First-principles data

At the BEEF-vdW level, trigonal Ca1 Cd1 Cl2 H2 O2 in P3m1, #156 (remark: without LO-TO splitting) shows a highest-frequency Γ mode without LO–TO splitting of 3745 cm^-1.